Computed values

formula & space group & system & functional & remark & result & expt. \\
\hline
TaBSe & R-3m, #166 & - & r²SCAN+D4 & - & modulus of elasticity in shear 48 GPa; Young modulus 118 GPa & - \\
Rb2PdS8 & I4_1/acd, #142 & - & r²SCAN+rVV10 & - & theoretical Eg^dir 1.45 eV & - \\
Sc5Ga2Sb & Cmcm, #63 & - & r2SCAN & - & Wulff-averaged surface energy 1.32 J/m2; fractional area of the dominant set of symmetry-equivalent faces on the Wulff polyhedron 21 %; equilibrium crystal shape (ECS) flatness 1.096; Wulff shape elongation 1.04; Wadell sphericity of the Wulff polyhedron 0.96; formation energy E_f of 5 nm NPs -0.533 eV atom⁻¹ & - \\
Rb2PdSe2 & Immm, #71 & - & HSE06 & - & theoretical Eg^dir 2.44 eV; theoretical Eg^SOC 1.78 eV & - \\
In3PTe2Se & Pmn21 & - & r²SCAN+rVV10 & - & mass density 5.39 g cm⁻³; E_coh per atom 3.19 eV atom⁻¹ & - \\
ZrTiS6 & Pm, #6 & - & HSE06+D3 & - & net spin moment 0.0 Bohr magnetons per atom & - \\
erbium aluminate perovskite & - & - & HSE06 & 4f levels left out & theoretical band-gap energy 7.8 eV & - \\
spinel magnesium chromite & - & - & r2SCAN & - & E_form -2.7 eV atom⁻¹ & formation enthalpy = -418.54 kcal/mol (298 K) \\
(112) InTe5 surface & Cm, #8 & - & r²SCAN+rVV10 & - & surface energy per unit area 0.3 J/m2 & - \\
ScInS3 & P3m1, #156 & - & optB86b-vdW & - & V/N 23 Å^3/atom & - \\
LiV8O14 & Pm, #6 & - & r2SCAN & the magnetic order is undecided & maximum local magnetic moment 1.02 μB; Js 0.10 T; absolute spin polarisation at the Fermi level 74 % & - \\
magnesium chromate & I4_1/a, #88 & - & r2SCAN & - & net spin moment 0.0 Bohr magnetons per atom & - \\
gadolinium titanate & Fd-3m, #227 & - & HSE06 & - & theoretical Eg^dir 4.54 eV; mass density 6.62 g cm⁻³; energy relative to the most stable decomposition products 2 meV/atom & band gap = 3.5 eV (cubic pyrochlore), density = 6660 kg/m³ \\
CaTi3O7 & Pnma, #62 & Sc_{Ca} & the study of a defect in HSE06 (with r²SCAN's lattice and size correction) & - & depth of the defect donor level from the conduction band edge (HSE06 hybrid functional) 0.77 eV; deepest defect level from the nearest band edge (HSE06) 0.77 eV & - \\
(110) ScHf2Sb surface & I-4, #82 & - & r2SCAN & on (110), O next to Hf and Sc, H to Hf & activation barrier Ea for H2O(ads) dissociation calculated with the r2SCAN functional 0.00 eV; energy of the H2O dissociation transition state with the r2SCAN functional -1.019 eV & - \\
TiTa4Nb4 & I4/mmm, #139 & - & r2SCAN & - & modulus of elasticity in shear 43 GPa; Young modulus 120 GPa & - \\
cubic Laves phase SrPt2 & - & - & r2SCAN & - & modulus of elasticity in shear 55 GPa; Young modulus 146 GPa & - \\
Pb4TiO6 & Cc, #9 & - & HSE06 & - & theoretical band-gap energy 3.3 eV & - \\
SrGa2Al2 & I4/mmm & (001) surface & r2SCAN & - & surface energy per unit area 1.0 J/m2 & - \\
(001) Cs2Zn3SnP4 surface & Ibam, #72 & - & r2SCAN & may be polar & surface energy per unit area 0.8 J/m2 & - \\
Ru3PdAl4 & Pmmm, #47 & - & r2SCAN & - & modulus of elasticity in shear 118 GPa; Young modulus 297 GPa & - \\
antiferroelectric lead zirconate & - & Ne_{i} & r2SCAN & with the framework broken & single-atom neon binding energy in the host -1.85 eV & - \\
UPt3 & P63/mmc & - & r2SCAN & - & E_surf for the lowest-energy termination of the most easily formed face 1.38 J/m2; Φ (lowest-energy face, lowest-energy termination) 4.19 eV & - \\
Ag9Si2O8(NO3) & P1, #1 & - & r2SCAN & - & bulk modulus 78 GPa & - \\